Simulation summary

HZO (HfZrO4) (space group Pc), tantalum-on-hafnium substitution, spin magnetic moments of 1 and 2 μB in charge states 0 and -1, respectively / DFT (r2SCAN) (remark: such values missed their lab check) / relaxation energy (charge 0, from the geometry of charge -1): 0.71 eV / Huang Rhys factor (charge 0, from the geometry of charge -1): 14 / effective phonon energy (charge 0, along the 0/-1 configuration coordinate): 42 meV / effective phonon energy (charge -1, along the 0/-1 configuration coordinate): 37 meV
Ru(CO)5 adsorbed on Ru(0001) / detailed balance with unit sticking on r²SCAN+rVV10//rev-vdW-DF2 (remark: the same calculation in rev-vdW-DF2 missed its lab check on binding energies; a ligand is bound by another atom than usual; some starts fell apart, so it may be short-lived) / log10 of the desorption rate constant in s⁻¹ (200 °C): -37.0 / log10 of the desorption rate constant in s⁻¹ (300 °C): -27.1 / log10 of the desorption rate constant in s⁻¹ (400 °C): -20.2
cristobalite-like GeSe2 (space group I-42d), interstitial Ti, in the growth that favours it most, with chemical potentials relative to the elements of -3.09 eV for Ti / r²SCAN+rVV10 with HSE06 band edges (remark: a lower state may be missing; not checked against measurements) / formation energy with Fermi level at valence band top (charge +2): 0.40 eV / formation energy with Fermi level at valence band top (charge +1): 1.57 eV / formation energy with Fermi level at valence band top (charge 0): 2.82 eV / formation energy with Fermi level at valence band top (charge -1): 4.39 eV / formation energy with Fermi level at valence band top (charge -2): 6.30 eV / formation energy with Fermi level at valence band top (charge -3): 8.45 eV
TiO2 in the rutile structure with Ce occupying 1 of the Ti sites in 16 formula units, stress-free, space group Fmm2, the ideal rutile cell's axes a ≤ b / DFT (LDA) (remark: not checked against measurements; the rutile cell can't hold a distortion that may lower it; functionals disagree on how polar it is; the cell is polar, so this may be a frozen ferroelectric's response; its symmetry isn't settled; undoped rutile TiO2 comes out much too soft; includes local shifts around the defects) / ionic polarization from formal charges: 3.6 μC/cm²
beta-gallium oxide, defect pair of a calcium-on-gallium substitution and an iron-on-gallium substitution, charge-state-specific ground-state geometry / DFT (r2SCAN) (remark: not checked against measurements) / relaxation volume (charge -1, Fermi level at the valence band top): 14.7 Å³ / relaxation volume (charge -1, Fermi level at the conduction band bottom): 7.4 Å³
hydroxylated monoclinic HfO2(-111), with 2.3 terminal OH and 2.3 bridging OH per nm², band of the bend of OH bonded to two Hf (mixed with the bend of CH bonded to two C and Ru; the 2nd highest in wavenumber of 4 such; one mode per cell) at the reacting site after the step O-H* + RuCp2 → O-Ru(C5H5)* + CpH, 1.3 nm² cell / r²SCAN+rVV10 (remark: not checked against measurements; the product may have lower forms) / infrared intensity (per cell, field normal to the surface): 16 km/mol
amorphous In-Ga-Zn-O (In:Ga:Zn = 1:4:1), O atom (bonded to 1 Ga and 2 Zn; 2.91 Å from the defect) at interstitial H (charge +1; as a hydroxyl; nearest metals Ga at 2.3 Å, Zn at 2.3 Å, Ga at 2.4 Å, Ga at 2.5 Å and In at 2.8 Å) / DFT (r2SCAN) (remark: such values missed their lab check; a learned potential made the glass; the sign means little, as η is near 1) / quadrupole coupling C_Q of ¹⁷O: -4.85 MHz / field-gradient asymmetry η: 0.97
α-alumina, defect pair of a carbon-on-oxygen substitution and hydrogen in an interstitial position, spin magnetic moments of 1 and 0 μB in charge states -2 and -3, respectively / DD-r²SCAN (remark: one charge is never the lowest (negative U); the pair isn't bound at some charges; such values missed their lab check) / vertical emission energy if radiative (electron capture at charge -2): 1.01 eV / vertical photoionization energy (electron release from charge -3): 5.97 eV / vertical emission energy if radiative (hole capture at charge -3): 4.18 eV / vertical photoionization energy (hole release from charge -2): 9.14 eV
M-phase (P21/c) Hf0.5Zr0.5O2 (001) film with 6 layers of metal ions and vacuum on both sides, alternate Hf and Zr planes, 2×1 cell, no passivation, 2 Y for Hf and 1 V_O per 53 Å² of cell area, dopants just beneath the outermost cation layer of the face with the lower vacuum level before doping / LDA on r²SCAN+rVV10 geometries (remark: not checked against measurements) / solution energy (taking up bixbyite Y2O3 and giving off monoclinic HfO2): 0.376 eV per Y / change on doping in the vacuum-level step (face with the higher vacuum level before doping minus face with the lower vacuum level before doping): -0.56 eV
Re on Sn's site in free-standing monolayer 1T-SnS2 / r²SCAN+rVV10 / most stable charge with Fermi level in mid gap: 0.00 e
rocksalt lead selenide (space group Fm-3m), lithium-on-lead substitution, Δμi = 0 for all elements, relative to the elemental phases / hybrid DFT (HSE06) (remark: not checked against measurements) / formation energy with Fermi level in mid gap: -0.95 eV / most stable charge with Fermi level in mid gap: -1 e / formation energy with Fermi level at valence band top (charge -1): -0.59 eV
lone Ta ad-atom on Os(0001) / RPBE (remark: the same calculation in r2SCAN+rVV10 missed its lab check on metal adatoms) / adsorption energy from the free atom (negative if bound): -7.375 eV